First-principles data

## orthorhombic BaLaCuCmO5 (No. 65)
r2SCAN+U results
calculated minimum direct energy gap: 1.77 eV
calculated band-gap energy (incl. SOC): 1.54 eV

## rhombohedral Sr3CaMnO6 (No. 167)
r2SCAN+U results
ratio of bulk to shear moduli (K/G): 1.62
longitudinal sound velocity: 6.46 km s⁻¹
vt: 3.76 km s⁻¹
mean sound speed: 4.17 km s⁻¹
Debye temperature (ΘD): 517 K
minimum lattice thermal conductivity κ_min: 1.3 W m-1 K-1

## Ti3TaNb (C2/m)
r2SCAN meta-GGA results
density of states at the Fermi energy: 1.20 per eV per atom

## triclinic BaCu2P2Se6 (No. 2)
r2SCAN+rVV10 results
calculated band-gap energy: 1.34 eV